Crystal & Symmetry & Theory & Remark & Energy of mixing from Ag3TlTiS4 and Au3TlTiS4 in the P-43m structure [meV/atom] \\
\hline
Ag2AuTlTiS4 & P-42m & HSE06 & doubtful: it includes the strain energy of another functional's geometry & -1.131 \\